compound & case & method & remark & result \\
\hline
the aqueous equilibrium [MoO2F2(H2O)2] + HF ⇌ [MoOF3(OH)(H2O)] + H2O & - & ωB97M-V/C-PCM//B3LYP-D4 with no outer waters & not checked against measurements, and ωB97M-V/SMD's mean absolute error on binding constants is 8.1 log units & decadic logarithm of K$_{eq}$ at 25 °C -3.2 \\
single N-for-O substitution in an amorphous oxide with cation composition In:Ga:Zn = 3:2:1 & at an O site originally bonded to Zn at 2.01 Å, In at 2.04 Å, In at 2.10 Å, Fermi level at the conduction band minimum, against ½N2 and ½O2 & DD-PBE0 & a learned potential made the glass; not checked against measurements, and a related check on crystals missed; one site in one model & ΔE$_f$ (charge +1) 5.53 eV; ΔE$_f$ (charge -1) 3.25 eV \\
In-Ga-Zn oxide (amorphous, 1:1:4 metal atomic ratio) & O atom (bonded to 1 Ga and 2 Zn; 3.46 Å from the defect) at an O vacancy holding one H (charge -1; as H on metal; the missing O was bonded to 1 In and 3 Zn; nearest metals Zn at 1.6 Å, Zn at 1.8 Å, In at 2.0 Å, Zn at 2.1 Å and Zn at 3.5 Å) & r²SCAN & not checked against measurements; a learned potential made the glass; it may ionize in a larger cell; metals trap two of the electrons, and in HSE06 such forms are almost never as stable as charge +1; without the cell's charged background, about 0.2 eV higher per unit of positive charge; with the core hole its sign may differ & initial-state contribution to the O 1s binding energy shift from the average over O atoms in the defect-free film -0.06 eV; defect-induced initial-state shift in the O 1s binding energy of the same atom 0.14 eV \\
overall reaction Mo(CO)6(g) + 2 SiH3N(CH3)2(g) = MoSi2(s) + 2 HN(CH3)2(g) + 6 CO(g) + 2 H2(g) & - & optB88-vdW//rev-vdW-DF2 & this method missed its lab check, putting depositions too far uphill & ZPE-uncorrected reaction energy (electronic energies only) 4.29 eV; reaction Gibbs energy at 200 °C with all gaseous species at partial pressures of 1 bar -0.37 eV; reaction Gibbs energy at 300 °C with all gaseous species at partial pressures of 1 bar -1.28 eV; reaction Gibbs energy at 400 °C with all gaseous species at partial pressures of 1 bar -2.18 eV \\